- hafnium zirconate in Pc, Co_Hf center, polar orthorhombic phase, Hf and Zr in alternate (001) planes, charge -1, spin 2, about C1 symmetry, nucleus: O with 2 Zr at 2.00 to 2.13 Å and 1 Co at 2.01 Å, 2.01 Å from the atom with the most spin: r2SCAN on HSE06 geometries CQ(¹⁷O) -2.73 MHz, Voronoi spin population of the atom 0.124 electrons